Computed values

Task: estimate the vdW-DF-cx result for a (100)-oriented surface of tetragonal CuHfGe₂ in P4/nmm, No. 129 (5.6 Å slab) (remark: doubtful: it includes the strain energy of another functional's geometry).
Answer: surface energy 2.1 J/m2

Q: What does r²SCAN give for a neutral aluminum vacancy in tetragonal AlRh₂Nb in P4/mmm, No. 123 (32-atom supercell, referenced to the pure elements)?
A: The defect formation enthalpy ΔH_f is 3.9 eV.

Task: estimate the GGA-PBEsol result for a (010)-oriented surface of rhombohedral HgCd₄Se₂Te₃ in R3m, No. 160 (6.7 Å slab).
Answer: ionization potential 5.3 eV

Q: What does HSE give for Ruddlesden-Popper Sr2TiO4 in I4/mmm?
A: The calculated minimum direct band gap is 3.758 eV.

Q: What does BLYP give for a (111)-oriented surface of cubic RuMg₂H₆ in Fm3̄m, No. 225 (15.2 Å slab)?
A: The ionization potential is 5.0 eV.

Task: estimate the r²SCAN result for a tantalum-on-scandium substitution in delafossite CuScO₂ in R3̄m, No. 166 (1-in-7 replacement).
Answer: lattice parameter a 3.220 Å, c lattice constant 17.14 Å, mean distance between the dopant and its 6 nearest neighbours 2.077 Å and relative change in volume per atom 0.033 %

Task: estimate the AM05 result for monoclinic HfBi₂FeO₆ in P2₁/c, No. 14.
Answer: calculated band-gap energy 0.0 eV

Q: What does PET-MAD-S 1.6 (machine-learned potential) give for tetragonal AuPd₅Mg₄ in P4/mmm, No. 123 (remark: doubtful: the cell is unstable against strain in DFT)?
A: The shear modulus (VRH average) is 27.44 GPa, the VRH-averaged elastic modulus E is 75.37 GPa, the elastic stiffness coefficient c11 is 104.3 GPa, the elastic stiffness coefficient c12 is 96.12 GPa, the elastic stiffness coefficient c13 is 92.74 GPa and the elastic stiffness coefficient c33 is 125.8 GPa.

Task: estimate the HSE result for a (001)-oriented surface of triclinic InSeO₃F in P1̄, No. 2 (6.5 Å slab).
Answer: calculated band-gap energy 4.8 eV

Task: estimate the HISS result for a (101̄0)-oriented surface of hexagonal Al₂Fe₃Si in P6₃/mmc, No. 194 (8.3 Å slab).
Answer: calculated band-gap energy 0.0 eV

Q: What does mBEEF give for In substituting for Co in CoGa2S4 in I-4 (20% In)?
A: The net spin magnetic moment per cell is 11 μ_B and the maximum site-projected spin moment is 2.309 μ_B.

Task: estimate the MS2 result for monoclinic VNbZr₂O₈F₂ in Cm, No. 8 (remark: doubtful: it includes the strain energy of another functional's geometry).
Answer: formation energy from the elements -3.0 eV/atom

Task: estimate the MACE-MPA-0 (machine-learned potential) result for a neutral Co vacancy (site 2 of 2) in Fe4Co3Ni in R-3m (32-atom cell, from the pure elements).
Answer: defect formation enthalpy ΔH_f 1.7 eV

Q: What does HSE06+D3 give for a neutral hydrogen interstitial in trigonal Y₂H₂ClI₃ in P3m1, No. 156 (32-atom host supercell)?
A: The maximum change in position of a host atom is 0.343 Å.

Q: What does GW (G0W0@r²SCAN) give for a (010)-oriented surface of orthorhombic RhAsTe in Pca2₁, No. 29 (12.3 Å slab)?
A: The calculated minimum direct band gap is 1.104 eV.

Q: What does M05 give for monoclinic HgCu₂SiSe₂Te₂ in C2, No. 5?
A: The calculated maximum bandgap in the neighbourhood of the Fermi energy is 1.812 eV and the calculated HOMO-LUMO gap is 1.812 eV.